Q: What does PBEsol+D3 give for Al2CS [P3m1] (-2.4% isotropic strain within the (11-20) plane) (remark: doubtful)?
A: The hole conductivity effective mass (directional harmonic mean) is 0.532 m₀.

Q: What does PBEsol give for MnHgS2 [P3m1] (remark: not the ground state)?
A: The formation energy per atom is -0.28 eV per atom.

Q: What does r2SCAN give for FeZn [Pm-3m]?
A: The electronic density of states near the Fermi level (within about 0.2 eV) is 0.517 states/eV per atom, the mean Fermi velocity ⟨vF⟩ is 5.647 10⁵ m/s, the spin polarization near the Fermi level is -48.03 % and the highest spin magnetic moment among all atomic sites is 2.811 μB.

Q: What does LDA give for HgZn2PBi [P4mm]?
A: The elastic constant C11 is 74.42 GPa, the elastic constant C12 is 23.02 GPa, the elastic constant C13 is 29.59 GPa, the elastic constant C33 is 42.39 GPa and the elastic constant C44 is -35.71 GPa.

Task: estimate the PET-OMat-S (machine-learned potential) result for Ta2Nb3TiC6 [Pm] (remark: without LO-TO splitting).
Answer: highest optical phonon frequency at Γ 652 1/cm

Task: estimate the PBEsol result for CoPt3Cu2 [P3m1] (-4.5% biaxial strain in the (11-20) plane).
Answer: magnetic moment 0.37 μB per atom

Task: estimate the PBE result for scandium tantalate [P-4m2] (pressure: 2.5 GPa).
Answer: hole conductivity effective mass (directional harmonic mean) 1.158 m₀

Task: estimate the LDA result for AgZn [R-3m].
Answer: electronic density of states near the Fermi level (within about 0.2 eV) 0.277 states/eV per atom and energy relative to the CsCl-type phase 32.29 meV/atom

Q: What does PBE give for Mo6Fe7Co4C5 [C2/m]?
A: The lattice parameter a is 10.95 Å, the b is 7.639 Å, the unit-cell edge length c is 6.532 Å and the angle β between the conventional lattice vectors a and c is 120.7 °.

Q: What does r2SCAN give for Mg2ZnSSe2 [I-4m2] (remark: without LO-TO splitting)?
A: The highest optical phonon frequency at Γ is 342 1/cm.

Q: What does RPBE give for CaPb3 [Pm-3m] (remark: without LO-TO splitting)?
A: The highest optical phonon frequency at Γ is 138 1/cm.

Q: What does LDA give for Ir4In5Ga3 [P-43m] (remark: doubtful)?
A: The electronic density of states near the Fermi level (within about 0.4 eV) is 0.464 states/eV per atom.

Task: estimate the rev-vdW-DF2 result for zinc-blende ZnSe [F-43m] (+2.4% biaxial strain in the (001) plane).
Answer: hole conductivity effective mass (directional harmonic mean) 0.200 m₀
As measured, unstrained ZnSe (zincblende, F-43m) has a hole mass of 0.6 m_e (300 K).

Q: What does r2SCAN give for a freestanding sheet of ScInNb2S4Se4 (biaxially strained in plane by +1%)?
A: The energy relative to the unstrained structure is 1.196 meV/atom and the average in-plane stress (tensile positive) is 0.575 N/m.

Q: What does PET-MAD-S 1.6 (machine-learned potential) give for HgS2 [Pa-3]?
A: The lowest optical-branch frequency at the BZ center (negative for an imaginary mode) is 14.38 1/cm.

Task: estimate the PET-MAD-S 1.6 (machine-learned potential) result for HfSnO4 [Cmmm] (-1.5% uniaxial strain along [010]).
Answer: atomic volume 12.2 Å³/atom